Simulation summary

Calculations on antimony-121 Mössbauer spectra of LaCeAg₂Sb₄ (lanthanum cerium silver antimonide) (P4mm) with r2SCAN+rVV10 yield a mean isomer shift against InSb of -0.03 mm/s.